Computed values

[r²SCAN] hexagonal La2O3 [P-3m1], Zr on La's site next to interstitial H, charge +2, C1 symmetry, local vibrational mode: the 3rd highest of 3 found about its light atoms, a bend or wag of H across its bond to O (remark: the structure may be metastable in r2SCAN; further local modes may be missing): harmonic wavenumber = 905 cm-1, harmonic wavenumber (D in place of the defect's H) = 655 cm-1
[r2SCAN+rVV10] hydroxylated m-HfO2(-111) with 2.3 terminal and 2.3 bridging OH groups per nm², band of the C-C stretch of CH3 bonded to C (mixed with the rock of CH3 bonded to C; the higher in wavenumber of 2 such; one mode per cell) at the reacting site after the step O-H* + Ru(EtCp)(dmpd) → O-Ru(EtCp)* + Hdmpd (dmpd = 2,4-dimethylpentadienyl), 1.3 nm² cell (remark: such values missed their lab check in r2SCAN+rVV10; the product may have lower forms): harmonic wavenumber = 1079 cm-1
[RPBE] 2H-moly disulfide, H–Ti defect pair (H_{i}–Ti_{Mo}), 2H polytype, at the measured lattice, charge -1, Cs symmetry, local vibrational mode: the 2nd highest of 3, a bend or wag of H across its bond to S (remark: the structure may be metastable in r2SCAN): harmonic wavenumber = 562 cm-1
[HSE06 at r2SCAN's lattice] 4H-carborundum, Si–Ga defect pair (Si_{C}–Ga_{Si}), 4H polytype, charge 0, Cs symmetry, local vibrational mode: the highest of 2, in a phonon gap (remark: its lab check passed, but had no case like this): harmonic wavenumber = 674 cm-1
[GGA-PBEsol] α-cristobalite SiO2(101) with 4.9 single silanols per nm², band of the O-H stretch of OH bonded to Hf (the higher in wavenumber of 2 such; one mode per cell) at the reacting site before the step O-HfCl(OH)2* + H2O → O-Hf(OH)3* + HCl (earlier: HfCl4 binds at O-H and loses Cl as HCl, then H2O replaces the grafted group's Cl with OH, releasing HCl (twice)), 1.6 nm² cell (remark: such values missed their lab check in r2SCAN+rVV10): harmonic wavenumber = 3754 cm-1
[GGA-PBEsol] bare Ru(0001), band of the Ti-Cl stretch of Cl bonded to Ti (one mode per cell) at the reacting site before the step TiCl3* → TiCl2* + Cl* (earlier: TiCl4 dissociates at its bond to Cl), 1.0 nm² cell (remark: such values missed their lab check in r2SCAN+rVV10): harmonic wavenumber = 444 cm-1
[r2SCAN+rVV10] bare Al(111), band of the rock of CH3 bonded to N (the 2nd highest in wavenumber of 4 such; one mode per cell) at the reacting site after the step SiMe3(NMe2) → SiMe3* + NMe2*, 1.1 nm² cell (remark: such values missed their lab check in r2SCAN+rVV10; the product may have lower forms): harmonic wavenumber = 1136 cm-1, harmonic wavenumber with D in place of H = 909 cm-1
[rev-vdW-DF2] (NH2 + H)/GaN(10-10) at full coverage (one NH2 atop each surface Ga, one H atop each surface N), band of the bend of NH bonded to three Ga (the lower in wavenumber of 2 such; one mode per cell) at the reacting site before the step N-H* + SiMe3(NMe2) → N-SiMe3* + HNMe2, 1.0 nm² cell: harmonic wavenumber = 983 cm-1